First-principles data

| formula | space group | system | theory | remark | result |
|---|---|---|---|---|---|
| the gas-phase reaction Ru(acac)2(CO)2 → Ru(acac)(CO)2 + acac | - | acac: acetylacetonato | PBE0-D3(BJ) | not checked against measurements | bond dissociation enthalpy at 298 K 295.1 kJ/mol; reaction entropy at 298 K and 1 bar 228 J/(mol K) |
| WSi₂ | I4/mmm | free-standing (110) nanofilm (thickness 0.45 nm), 2 monolayers | PBEsol + non-self-consistent spin-orbit coupling on rescaled r²SCAN geometries | - | density of states at the Fermi level 0.708 states/(eV atom) |
| Ge | P6₃/mmc | P-on-Ge substitutional defect at the (0001)-plane I3 (T2) SF, net charge +1, measured from its energy on the bulk site | PBEsol on rescaled r²SCAN geometries (VASP) | not checked against measurements | site energy (1.2 Å from the fault's middle, in hexagonal stacking) 0.005 eV; site energy (2.1 Å from the fault's middle, in cubic stacking) 0.006 eV |
| Mo(N(CH3)2)N adsorbed on Mo/N-terminated β-Mo2N(001) | - | - | rev-vdW-DF2 | - | net Bader charge on the adsorbate -0.74 e; work function change on adsorption (one adsorbate per 1.08 nm²) -0.14 eV; highest harmonic wavenumber of the adsorbate 3025 cm-1 |
| 4H-SiC | - | P–vacancy complex (P_C–V_C), 4H polytype, charge +2, spin 1/2, on the quasi-cubic site of C and the quasi-cubic site of C, about C1 symmetry, nucleus: Si with 2 C at 1.87 Å, 1 P at 2.21 Å and 1 Si at 2.63 Å, 3.23 Å from the atom with the most spin | PBEsol on HSE06 geometries | - | net spin on the atom (in its Voronoi cell) 0.127 electrons |
| wurtzite-structure AlN with 25% of its cation sites occupied by Sc | - | fully relaxed, single Al₃₆Sc₁₂N₄₈ SQS | r²SCAN+rVV10 | - | effective coordination number of Al 4.0; mean bond length of Al 1.901 Å; effective coordination number of Sc 4.0; mean bond length of Sc 2.072 Å; effective coordination number of N 3.8; mean bond length of N 1.930 Å |
| gas-phase dissociative ionization e⁻ + HfCp(OMe)3 → HfCp(OMe)2⁺ + OCH3 + 2 e⁻ | - | - | PBE0-D3(BJ)//ωB97X-D3(BJ) | not checked against measurements | thermochemical threshold energy at 0 K 10.29 eV |
| amorphous SiO₂ surface with OH at an areal density of 4.1 nm⁻² | - | O atom (in a molecule with no bond to the surface; bonded to C and Si; accepting an H bond from O; one of 2 alike) of intact adsorbed SiPh(OMe)3, surface concentration Γ = 0.69 nm⁻² | r²SCAN+rVV10 | one small patch, and a learned potential made the glass; the surface is metastable, as it has a lower form | bond length O-C 1.43 Å; bond length O-Si 1.65 Å; hydrogen-bond length from H to its acceptor (accepted from O) 1.71 Å; height above the adsorbate-free surface's top heavy atom 0.3 Å |